trigonal Ga4Se3S (P3m1), Se(S)^× center (site 1 of 2), supercell of 48 atoms; HSE06@PBE; calculated E_LUMO − E_HOMO 1.657 eV
trigonal PtSSe (P3m1); PBE+D3(BJ); calculated E_LUMO − E_HOMO 0.044 eV
GeTe, V(Te)^× center in a sheet, supercell of 36 atoms; LAK; calculated E_LUMO − E_HOMO 0.123 eV
monoclinic Ga6N5P (Cm), C(N) center (site 2 of 5), 10% C doping; r²SCAN+D4; calculated E_LUMO − E_HOMO 0.000 eV
Al2NP (R3m), neutral P-on-Al antisite (4-fold site), 28-atom cell; DFT (PBEsol); calculated E_LUMO − E_HOMO 0.000 eV
trigonal GaAlAs2 (P3m1), V(As)^× center (next to 1 Al and 3 Ga), biaxial ε∥ = +2.4% on (0001), 32 atoms/cell; AM05; calculated E_LUMO − E_HOMO 0.000 eV
orthorhombic Ga2SbAs (Pmm2), Bi(As) center (site 2 of 2), 1-in-6 replacement; DFT-LDA; calculated E_LUMO − E_HOMO 0.000 eV
InAlAsSb (R3m), neutral In-on-As antisite, 28-atom cell; PBE+D3 (remark: doubtful: the moment doesn't fit the electron count, so bands are partly filled on this k-mesh); calculated E_LUMO − E_HOMO 0.000 eV
trigonal WMoSSe3 (P3m1), W(Se)^× center (site 2 of 3), supercell of 24 atoms; HSE06 hybrid DFT; calculated E_LUMO − E_HOMO 0.322 eV; total spin moment per cell 2 μ_B; maximum site-projected spin moment 1.455 μ_B
calcite-type CoCO3, B(C) center, 12.5% B doping; WC (remark: not the ground state); calculated E_LUMO − E_HOMO 0.000 eV
cubic BaSrMgTeO6 (F-43m), N(O) center, 8.33% N doping; PBEsol0; calculated E_LUMO − E_HOMO 2.513 eV; total spin moment per cell 1 μ_B; maximum site-projected spin moment 0.580 μ_B
GeSi3 (Pm), neutral Si vacancy (site 9 of 9), 24-atom cell; DFT (PBE); calculated E_LUMO − E_HOMO 0.000 eV